Simulation summary

With HSE06, we obtain for BeZn2Se2Te (P3m1) a calculated band gap of 1.69 eV.